DFT results

- ZnPb3Se2Te2 (R3m, rhombohedral): DFT-r2SCAN me* 0.20 m₀
- In3Ga2P2Bi3 (R3m, rhombohedral): DFT-r2SCAN heat of formation -0.1 eV/atom
- ScPdGa (P63/mmc): DFT-PBEsol cell volume per atom 17 Å³/atom
- W6CoMn2Ni3 (P4mm, tetragonal): DFT-PBEsol crystallographic density Dx 15.25 g cm⁻³, average nearest-neighbor distance 2.628 angstrom, lattice parameter along the a axis 2.637 angstrom, lattice parameter c 22.67 angstrom, average W-site bond length (12 nearest neighbors) 2.649 angstrom
- BaFePtP2 (F222), -4.5% uniaxial strain along [110], other dimensions held: HSE12 density of electronic states g(E) within roughly 0.4 eV on either side of the Fermi level 0.355 states/eV per atom, maximum local spin moment 3.124 μB
- TaNb2Si3Ge3 (C2, monoclinic): DFT-PBEsol density of electronic states g(E) within roughly 0.2 eV on either side of the Fermi level 0.399 states/eV per atom
- urea (CH4N2O), under an applied pressure of 6 GPa: DFT (LDA) me* 1.76 m₀
- YAuGa (C2/m): SevenNet-0 (machine-learned potential) bulk modulus K 83 GPa
- Ag2PbS3 (Cc, monoclinic): DFT-r2SCAN average Pb-site bond length (4 nearest neighbors) 2.572 angstrom
- TaMoAuAl5 (Pmm2, orthorhombic), +0.5% (100) biaxial strain: DFT-r2SCAN density of electronic states g(E) within roughly 0.2 eV on either side of the Fermi level 0.278 states/eV per atom, energy difference ΔE with respect to the unstrained lattice 0.533 meV atom⁻¹, average of the two in-plane principal stresses (tension taken as positive) 1.144 GPa
- Ba2InBiO6 (P4/mmm, tetragonal), P4/mmm atomic arrangement with 33% mixed pairs: MS0 E − E(Fm-3m ordering) 25.51 meV atom⁻¹
- SrTaNO2 (Pmc21, orthorhombic), -1% [010] uniaxial strain: DFT-PBEsol me* 0.51 m₀